NH4CsF2 in Pnma, Ho on Cs's site
functional: r²SCAN with HSE06 band edges
remark: further charges may be stable
ZPL (h⁺ capture at q = +1): 5.59 eV
relaxation energy for hole capture in charge state +1: 4.36 eV
mean energy of the phonons coupled to hole capture by a centre of charge +1: 135 meV
classical hole capture barrier from the configuration coordinate diagram (initial charge +1): 0.09 eV

Ge2In2O7 in Fd-3m, Mg substituting for In (Mg_In)
functional: r²SCAN with HSE06 band edges
remark: further charges may be stable
ZPL energy for electron capture by the 0 charge state: 2.14 eV
structural relaxation energy after a defect of charge 0 captures an electron: 1.01 eV
average phonon energy ⟨ħω⟩ for electron trapping at a defect of charge 0: 60 meV
lower limit of the Huang-Rhys parameter for electron capture at q = 0: 16.7
classical barrier for nonradiative electron capture in the 0 charge state: 0.32 eV
PL band maximum ħω_max for radiative capture of a CBM electron in charge state 0: 1.13 eV

thulium manganese silicide (Tm2Mn3Si5) in P4/mnc, (101) face, Tm2Si2-terminated, with 2 Si beneath
functional: DFT-r2SCAN
remark: 4f moments left out
μ_loc (topmost Mn atoms): 2.88 μB

monoclinic O2Zr in P2_1/c, vacant O site next to Mg substituting for Zr (Va_O–Mg_Zr)
functional: DFT-HSE06
binding energy of the complex for E_F at midgap (isolated defects minus complex): 1.54 eV
binding energy of the complex for E_F at the CBM (isolated defects minus complex): -0.21 eV
binding energy of the complex for neutral pair from neutral constituents (isolated defects minus complex): 6.51 eV

bismuth chromium oxide (Bi6Cr2O15) in Ccc2, (100) face, terminated by half a layer of O, with O and O beneath, from the bulk band edges
functional: DFT-r2SCAN
electron affinity: 4.34 eV

Ge0.25Pt0.75O2 in P42/mnm, random alloy
functional: DFT-r2SCAN
remark: The cell didn't keep the structure that is given, since the atoms of one kind of site moved 0.22 Å together, so its values are those of a distorted form
ΔE_f: -0.91 eV per atom

zinc beryllium telluride (ZnBeTe2) in Pmn2_1, Al substituting for Zn (Al_Zn), in the growth regime where the defect forms most readily
functional: r²SCAN+rVV10 with HSE06 band edges
defect formation energy at the valence band maximum (q = +1): -0.64 eV
defect formation energy at the valence band maximum (q = 0): 1.64 eV
defect formation energy at the valence band maximum (q = -1): 3.28 eV

Li-Ir-Sn compound LiIrSn4 in I4/mcm, (101) face, terminated by half a layer of Li, with Sn beneath
functional: DFT-r2SCAN
isotropic part of the surface stress tensor (positive for tension): 1.4 N/m

strontium copper vanadium oxide (SrCuV2O7) in Pnma, (100) face, Sr-terminated, with 2 O beneath, from the bulk band edges
functional: DFT-r2SCAN
ionization potential (IP): 4.87 eV

In2O3, Zn migration by the interstitial mechanism, bixbyite, charge +2
functional: RPA+ on r²SCAN's orbitals
remark: this method missed its lab check
migration energy barrier for 3D percolation: 0.54 eV

Hf-Zr-In compound Hf3Zr3In2 in Pmmm, (010) face, Hf2Zr2-terminated, with HfZrIn2 beneath and, on the other side, HfZrIn2-terminated, with Hf2Zr2 beneath
functional: DFT-r2SCAN
surface energy γ̄ (mean of top and bottom surfaces): 1.78 J/m^2
average isotropic surface stress (positive = tensile): 2.2 N/m

CN3Ti4 in Pm-3m, dilute O substituting for N (O_N)
functional: DFT-r2SCAN
solution energy E_sol at solute saturation: 0.18 eV
volume change: 1.0 Å³ per solute atom